Simulation summary

Q: What does DD-RSH-CAM give for a Bi dopant on a Cd site (Bi_Cd) in ordered Mg0.75Cd0.25Te (space group P-43m) (an ordered alloy) (remark: spin-orbit coupling matters here, and is left out)?
A: The transition level above valence band (+1/0) is 2.14 eV, the transition level below conduction band (+1/0) is 1.22 eV, the transition level above valence band (0/-1) is 2.54 eV and the transition level below conduction band (0/-1) is 0.81 eV.

Q: What does DD-r2SCAN give for a Ta dopant on a Hf site next to a N dopant on an O site (Ta_Hf–N_O) in monoclinic hafnium oxide (on the O site with 3 Hf neighbours at a mean 2.08 Å, net spin 0 μB at charge +2 and 1 μB at charge +1) (remark: one charge is never the lowest (negative U))?
A: The transition level above valence band (+2/+1) is 1.67 eV and the transition level below conduction band (+2/+1) is 4.91 eV.

Q: What does r2SCAN with HSE06 band edges + a hydrogenic model with r2SCAN's band mass give for a Si dopant on an Al site (Si_Al) in ordered Ga0.75Al0.25P (space group P-43m) (an ordered alloy) (remark: this method missed its lab check)?
A: The transition level above valence band (+1/0) is 2.25 eV and the transition level below conduction band (+1/0) is 0.04 eV.

Q: What does r2SCAN with HSE06 band edges give for a Pt dopant on a Sn site (Pt_Sn) in zinc orthostannate (space group P4122) (remark: spin-orbit coupling matters here, and is left out; less sure for a partly filled d or f shell; the carriers may be the host's own; a charge may not be stable; the host's gap may be too narrow)?
A: The transition level above valence band (+1/0) is 1.08 eV and the transition level below conduction band (+1/0) is 2.19 eV.